Computed values

Compound	Space group	Theory	E_f [eV per atom]
Ti7NbC4	R3m	MACE-MPA-0 (machine-learned potential)	-0.7
monoclinic Sn5Ge3Si2	Cm	LDA	0.1
tetragonal TaNiCu2 intermetallic	P4mm	r²SCAN	0.0
tetragonal magnesium tin telluride Mg3SnTe4	P4/mmm	PBEsol	-0.7